1. gaseous CoCp(CO)(OH2), name: aqua(carbonyl)(cyclopentadienyl)cobalt: ωB97M-V//ωB97X-D3(BJ) (remark: a ground state's spin is unsure) ground-state multiplicity 3